DFT results

[r²SCAN+rVV10] Ho2(SO4)3 (P2/c) (remark: 4f moments left out): net magnetic moment μ = 0.0 μ_B/atom
[r²SCAN] Dy2Mn3Co7 (R3m) (remark: 4f moments left out): net magnetic moment μ = 1.9 μ_B/atom
[HSE06] MgVSiO4 (Imma): net magnetic moment μ = 0.0 μ_B/atom
[r²SCAN] La3Ga2P (Cmmm): net magnetic moment μ = 0.0 μ_B/atom
[r²SCAN+rVV10] Sr3PbTe4 (Pm-3m): net magnetic moment μ = 0.0 μ_B/atom
[r²SCAN] Ni2Pd6Sb (Immm) (remark: the magnetic order is undecided): net magnetic moment μ = 0.0 μ_B/atom
[r²SCAN] Ba3SrO3 (C2/m) (remark: the magnetic order is undecided): net magnetic moment μ = 0.0 μ_B/atom
[r²SCAN+rVV10] HfTiSbSe6 (P312): net magnetic moment μ = 0.0 μ_B/atom
[r²SCAN] YCo3Ag3 (P21/m) (remark: the magnetic order is undecided): net magnetic moment μ = 0.8 μ_B/atom
[r²SCAN] La2ZnIn (Fm-3m) (remark: the magnetic order is undecided): net magnetic moment μ = 0.2 μ_B/atom
[r²SCAN] FrDy2AlO5 (I4/mcm) (remark: 4f moments left out): net magnetic moment μ = 0.0 μ_B/atom
[r²SCAN+rVV10] Mn2HfSe4 (P-3m1): net magnetic moment μ = 0.0 μ_B/atom
[r²SCAN+U] Zn3FeO4 (Pmc21): net magnetic moment μ = 0.0 μ_B/atom
[PBEsol] Fe6Al9Ge (P4mm): net magnetic moment μ = 0.0 μ_B/atom
[r²SCAN] Al6Ge (Amm2): net magnetic moment μ = 0.0 μ_B/atom
[r²SCAN+rVV10] ScMg3TiSb4 (Cmc21): net magnetic moment μ = 0.0 μ_B/atom